When Ta2SbAsO10 (P-4) is calculated with WC (remark: doubtful: it includes the strain energy of another functional's geometry), the TaAsO5–TaSbO5 mixing energy (P4/n endmembers as reference) is 18.08 meV/atom.